Compound, Space group, Case, Functional, Remark, Result
single N2 molecule on free-standing graphene with a 6-atom ring vacancy, -, at the transition state for permeation, HSE06-D3(BJ) on r2SCAN+rVV10 geometries, "a lower path may be missing; the gas bonds to the opening on its way, and may stay there; the molecule can also react with the sheet", "largest counter-aligned local moment, magnitude within its PAW sphere 0.59 μB; max. local moment magnitude (PAW sphere) 0.59 μB"
Ta diffusion along the Σ3 (111)[1-10] symmetric tilt grain boundary in fcc Cu, -, -, RPBE, the same calculation in r2SCAN missed its lab check, "total activation energy for diffusion along [1-10] 1.71 eV; total activation energy for diffusion along [11-2] 1.71 eV; activation energy difference relative to bulk diffusion, along the easiest direction -0.05 eV; activation energy in the easiest direction minus the bulk value, plus the segregation energy -0.07 eV"
clean (110) surface of molybdenum, -, "band of the symmetric Si-F stretch of F bonded to Mo and Si (one mode per cell) at the reacting site before the step F* + SiF3* → SiF4 (earlier: SiF4 dissociates at its bond to F), slab model with a cell area of 1.1 nm²", PBEsol, not checked against measurements, infrared intensity per cell for polarization perpendicular to the surface 17 km/mol
wurtzite AlN, P63mc, "Ca on Al's site next to S on N's site, charge +1, spin 1/2, about Cs symmetry, nucleus: Ca with 4 N at 2.16 to 2.47 Å and 1 S at 2.47 Å, part of the defect, 2.18 Å from the atom with the most spin", PBEsol on HSE06 geometries, the isotropic part lacks core polarization, isotropic hyperfine coupling constant a_iso of ⁴³Ca 4.11 MHz; anisotropic ⁴³Ca hyperfine constant b (A∥ = a + 2b) -9.89 MHz